DFT results

L12 Rh3Ta, under +4.5% shear between [110] and [001] by r2SCAN -> electronic density of states near the Fermi level (within about 0.2 eV) 0.494 states/eV per atom, ⟨v_F⟩ 5.547 10⁵ m/s, strain energy 18.81 meV atom⁻¹, stress in shear 9.241 GPa
barium lanthanum silver antimonide (BaLaAg2Sb2) (P-3m1), constrained to the BaLaPd2Sb2 lattice by HSE06 -> theoretical band gap 0.0 eV